r2SCAN+rVV10 and r2SCAN gives BaCu2GeSe4 (space group P3121) a m* (hole polaron) of 0.84 m₀.
r2SCAN+rVV10 and r2SCAN gives CuIn3Se5 (space group P1) a m* (hole polaron) of 0.63 m₀.
r2SCAN+rVV10 and r2SCAN predicts that rhombohedral ordered Cd0.8Zn0.2Se (space group R3m) has a m* (hole polaron) of 0.85 m₀.
r2SCAN+U predicts that trigonal BaNiO6Te (space group P312) has a m* (hole polaron) of 19 m₀.